First-principles data

An O atom (bonded to 3 In and 1 Ga; 3.27 Å from the defect) at an O vacancy (charge 0; the missing O was bonded to 4 In; nearest metals In at 1.7 Å, In at 2.2 Å, In at 2.4 Å, In at 2.8 Å and In at 3.3 Å) in amorphous In-Ga mixed oxide with a molar In-to-Ga ratio of 3:1 was studied in LAK on r2SCAN geometries (remark: such values missed their lab check; a learned potential made the glass; it may ionize in a larger cell), where its quadrupole coupling C_Q of ¹⁷O equals -3.50 MHz. Within r²SCAN, an O atom (bonded to 1 In and 2 Ga; 2.91 Å from the defect) at interstitial H (charge -1; as a hydroxyl; nearest metals In at 2.5 Å, Ga at 2.6 Å, Ga at 2.6 Å, In at 3.0 Å and Ga at 3.2 Å) in amorphous In-Ga mixed oxide with a molar In-to-Ga ratio of 1:5 (remark: not checked against measurements; a learned potential made the glass; metals trap two of the electrons, and in HSE06 such forms are almost never as stable as charge +1; without the cell's charged background, about 0.2 eV higher per unit of positive charge; with the core hole its sign may differ) is found to have an initial-state O 1s binding-energy shift (relative to its element's mean in the defect-free film) of 0.64 eV and an initial-state O 1s binding-energy shift (relative to the same atom without the defect) of -0.18 eV. A surface Zr atom (bonded to 6 O, and to F of the adsorbate; 1.1 Å below the adsorbate-free surface's top heavy atom; one of 2 alike) beside intact adsorbed hexafluorobutadiene on clean monoclinic ZrO2(-111) surface (coverage 0.75 per nm²) was studied in r2SCAN ΔSCF on r2SCAN+rVV10 geometries (remark: its lab check passed, but had no case like this; at best metastable, as a reacted form is lower; less sure for a transition metal in a compound), where its core-level Zr 3d5/2 binding-energy shift (relative to the substrate's own line) equals 0.14 eV, its initial-state part of the Zr 3d5/2 shift (relative to the substrate's own line) equals 0.11 eV and its final-state (screening) part of the Zr 3d5/2 shift (relative to the substrate's own line) equals 0.03 eV. the reaction Ru(acac)2(CO)2* → Ru(acac)(CO)2* + acac* on Al-terminated RuAl(100) precovered with 14.9 Al per nm² (1.61 nm² cell, acac: acetylacetonate) was studied in rev-vdW-DF2 (remark: this method missed its lab check on clean surfaces' barriers; the layer is metastable; DFT didn't follow the whole path), where its energy of the transition state relative to the gas-phase reactant equals -1.11 eV. an O vacancy near the interface of Al-doped HfO2/SiO2 on Si(001) (0.8 Å into the amorphous SiO2 from interface 2, the first interface of SiO2 with HfO2, total charge 0, reaction: Si-Si + a free H atom → Si• + H-Si, or a bridge of H) was studied in r2SCAN+rVV10 + transition-state theory with a kT/h prefactor (remark: one path at one site in one model; may include a change elsewhere in the stack; not checked against measurements), where its log10 of the zero-point-corrected reverse rate per second (at 125 °C) equals 3.8 and its log10 of the zero-point-corrected reverse rate per second (at 400 °C) equals 7.7. wurtzite ZnO with Na on 8.33% of the cation sites and B on 8.33% of the cation sites (stress-free, one quasi-random Zn40Na4B4O48 cell) was studied in HSE06 (remark: not checked against measurements), where its static permittivity perpendicular to c (at fixed strain) equals 8.64 and its static permittivity along c (at fixed strain) equals 11.10. Within r²SCAN, the B-Ga pair (B(Si)–Ga(Si)) in 4H-carborundum (4H polytype, charge -1, C1 symmetry, local vibrational mode: the 3rd highest of 3, in a phonon gap) (remark: its lab check passed, but had no case like this) is found to have an isotope shift of the harmonic wavenumber (¹⁰B in place of ¹¹B at the defect's B) of 4.5 cm-1 and an isotope shift of the harmonic wavenumber (¹³C in place of ¹²C at a C 1.68 Å from the defect's B) of -7.7 cm-1. Be/Ge co-doped rocksalt GaN with 12.5% Be and 12.5% Ge on the cation sites (stress-free, one quasi-random Ga36Be6Ge6N48 cell) was studied in r2SCAN+rVV10, where its effective coordination number of Ga equals 5.7, its mean bond length of Ga equals 2.092 Å, its effective coordination number of Ge equals 5.7, its mean bond length of Ge equals 2.017 Å, its effective coordination number of Be equals 3.0 and its mean bond length of Be equals 1.707 Å.